Compound  Symmetry  Case  Method  Remark  Surface energy per unit area [J/m2]
CeCoGa  #12  (31-1) face, spin-restricted  PBEsol  -  1.29
KU2S2F4  #139  (101) face  r2SCAN  -  0.58
ZrNiSb  F-43m  (100) surface, no spin  r2SCAN  -  1.30
galaxite (MnAl2O4)  -  (100) face  r2SCAN+U  may be polar  1.95
Pd4VMo7N6  #187  (0001) face  r2SCAN  -  1.48
Fe12CN2  #149  (10-11) face  r2SCAN  -  2.05
HTeO3  #33  (100) face  r2SCAN+D4  -  0.32
BaSrScGaSnO3  #129  (201) face  r2SCAN  -  0.69
Hf2Zr5N8  #166  (0001) face  r2SCAN  -  0.44
Pd2GaSi  #4  (20-1) face  r2SCAN  -  0.94
Sr3NTe  #63  (130) face  r2SCAN  -  0.38
Al2GeSe  #33  (110) face  r2SCAN  may be polar  0.66
Hf6ReZn5  #65  (010) face  PBEsol  -  1.95
Re3ON  #164  (0001) face  r2SCAN  -  0.04
Sb(BF4)F4  #63  (100) face  r2SCAN+rVV10  -  0.12
ZnIn2SiP4  #82  (001) face  r2SCAN+rVV10  -  1.12
Ta4Ga2C3  P-3m1  (01-12) surface  r2SCAN  -  1.76
Zn2ScSbO6  #146  (11-20) face  r2SCAN  -  1.52
Y3BiO6  #206  (110) face  r2SCAN  -  1.04
Cu15TaNb4S20  #111  (001) face  r2SCAN  -  0.27
LiNiIn2  #225  (110) face, spin-restricted  r2SCAN+rVV10  -  0.96
Na2YBiTe4  #10  (111) face  r2SCAN+rVV10  -  0.41
ZnGaAlGeP4  #82  (100) face  r2SCAN+rVV10  -  1.26
LuCo2P2  I4/mmm  (102) surface  r2SCAN  -  1.67
Ba2O  P4/nmm  (101) surface  r2SCAN+rVV10  -  0.36
Zn9In(CN2)10  #1  (111) face  r2SCAN  -  0.40
Cu3AuI4  #215  (210) face  r2SCAN+rVV10  -  0.24
Y8AlSi2O16(AsO4)  #1  (10-1) face  r2SCAN  -  0.85
BaLa27As26  #221  (110) face  r2SCAN+rVV10  -  0.82
Cu11Au7Si2  #12  (100) face  r2SCAN  -  1.08
PtCu2Be8Zn  R3m  (01-15) surface  r2SCAN  -  2.32
BaCdO2  #62  (102) face  r2SCAN  -  0.83